DFT results

## PdAu9Ta12N10 [Pm]
r²SCAN results
atomic volume: 13.3 Å3/atom

## wurtz-stannite Cu₂FeSiS₄
r²SCAN results
atomic volume: 17.9 Å3/atom

## RbSr3Cu12O16 [C2/m]
HSE results
atomic volume: 14.2 Å3/atom

## monoclinic TiNbTe₄ [C2/m, monoclinic], no spin
r2SCAN+D4 results
atomic volume: 27.5 Å3/atom

## orthorhombic CaPt₃O₆ [Cmmm, orthorhombic]
r²SCAN results
atomic volume: 11.9 Å3/atom

## tetragonal Sr₂TiGeO₆ [P4/mmm, tetragonal]
LDA results
atomic volume: 11.1 Å3/atom

## hexagonal ScNbFeAl₃ [P6₃mc, hexagonal]
r²SCAN results
atomic volume: 16.1 Å3/atom

## monoclinic SbS [C2/c, monoclinic]
GGA-PBEsol results
atomic volume: 27.6 Å3/atom

## trigonal ThRh₃Au₂ [P3̄m1, trigonal]
r²SCAN results
atomic volume: 17.4 Å3/atom

## rhombohedral NaY₆Zr₂N₉ [R3m, rhombohedral]
r²SCAN results
atomic volume: 14.2 Å3/atom

## monoclinic BaLaFeHfO₆ [Pc, monoclinic]
HSE results
atomic volume: 13.2 Å3/atom

## Ba28In24OSe19 [Cm]
r2SCAN+rVV10 results
atomic volume: 33.8 Å3/atom

## hexagonal CsPt₂Ge [P6₃/mmc, hexagonal]
r²SCAN results
atomic volume: 27.3 Å3/atom

## hexagonal HfTiB₄ [P6/mmm, hexagonal]
r²SCAN results
atomic volume: 9.2 Å3/atom

## rhombohedral Lu₂TeS₂ [R3̄m, rhombohedral]
rev-vdW-DF2 results
atomic volume: 26.9 Å3/atom

## tetragonal TiVO₄ [I4̄, tetragonal]
r2SCAN+U results
atomic volume: 10.2 Å3/atom